DFT results

Compound, Space group, Theory, Electron effective mass in the ab plane [m_e], Electron effective mass along c [m_e]
Ag3Sc3TiS8, No. 166, r2SCAN, 1.5, 3.6